DFT results

## Mg3Pb3P2TeO14 (space group P321), F at the O position (FO) (site 3 of 3), 1/28 substitution
hybrid DFT (HSE06) results
unit-cell parameter a: 8.477 Å
cell length c: 5.296 Å
mean shortest interatomic distance from the doping site: 1.616 Å
volume change per atom: 2.116 %

## Sb5As3Se12 (space group Pm)
SOGGA results
remark: doubtful: it includes the strain energy of another functional's geometry
enthalpy of mixing ΔH_mix from the Pnma end members Sb2Se3 and As2Se3: 11.25 meV atom⁻¹

## SrIr2Si2 (space group P4/nmm)
DFT (r2SCAN) results
near-Fermi-level density of states (DOS, window half-width ≈ 0.2 eV): 0.420 states/eV per atom

## ZrNbSn2S8 (space group Pm), Bi substituting for Sn (site 2 of 2), 1 in 8
r2SCAN+D3(BJ) results
unit-cell parameter a: 6.459 Å
unit cell dimension b: 3.621 Å
cell length c: 11.72 Å
average distance from the impurity site to the 6 nearest atoms: 2.736 Å
volume change per atom: 0.831 %

## BaFe2Si2 (space group I4/mmm), (101) surface plane, slab thickness = 3.8 Å
DFT (LDA) results
workfunction: 4.45 eV

## In2Ga3Sb5 (space group I-4m2), (100) surface, 6.7 Å film
PBEsol+D3 results
electron affinity: 4.42 eV

## Y6As2PTe3 (space group P-1)
hybrid DFT (HSE06) results
near-Fermi-level density of states (DOS, window half-width ≈ 0.4 eV): 0.295 states/eV per atom

## Ti2NbAl5 (space group I4/mmm), Ga at the Al position (GaAl) (next to 8 Al and 4 Nb), 1/25 substitution
DFT (r2SCAN) results
near-Fermi-level density of states (DOS, window half-width ≈ 0.4 eV): 0.546 states/eV per atom

## Ge3Te4 (space group R-3m), isolated sheet, layer count 1
rVV10 results
remark: doubtful
near-Fermi-level density of states (DOS, window half-width ≈ 0.2 eV): 0.690 states/eV per atom

## MgPbBr4 (space group P2/m), isolated sheet, layer count 1
r2SCAN+rVV10 results
ionization potential (IP): 6.88 eV

## Ge3Si (space group P-1), neutral Ge vacancy (site 3 of 6), 32-atom cell, Si-rich
DFT (PBEsol) results
remark: doubtful: it relaxed to a cell whose proportions differ from the given one's by over 8%
formation energy E_f: 2.26 eV

## ZnHg3Te4 (space group P-43m)
MACE-MPA-0 (machine-learned potential) results
volume: 35.2 Å³ per atom

## CsPb2Cl5 (space group Immm), (100) surface plane, slab thickness = 8.7 Å
r2SCAN+rVV10 results
surface energy σ: 0.30 J/m2

## PdSnS (space group P213), neutral missing S atom (VS), 24-atom cell, chemical potentials of the pure elements
hybrid DFT (HSE06) results
remark: doubtful: it includes the strain energy of another functional's geometry
formation energy E_f: 1.80 eV

## Zr6CoCl15 (space group Im-3m)
DD-RSH-CAM results
remark: doubtful: the cells may be in different spin or electronic states, so their differences needn't come from the stated change
calculated largest Eg near the Fermi energy: 2.413 eV
calculated HOMO-LUMO energy gap ΔEHL: 2.413 eV

## Sr2ZnNBi (space group P21/m), (010) surface, 8.4 Å film
HISS results
remark: doubtful: it includes the strain energy of another functional's geometry
surface energy σ: 0.75 J/m2